formula & system & method & shortest N(adsorbate)-Cu(surface) bond length [angstrom] \\
\hline
NH$_2$ adsorbate on the clean (110) surface of copper & non-dissociative adsorption, θ = 0.93 nm⁻² & vdW-DF2 & 2.00 \\